Computed values

## Na5WO4N (space group Cmc21)
r2SCAN meta-GGA results
total (electronic + ionic) dielectric constant: 9.2

## La2N2S (space group C2/c)
r2SCAN meta-GGA results
√⟨u_a²⟩ of S at 298 K: 0.080 Å
u_rms(S) along b at 298 K: 0.088 Å
rms displacement of S along c at 298 K: 0.084 Å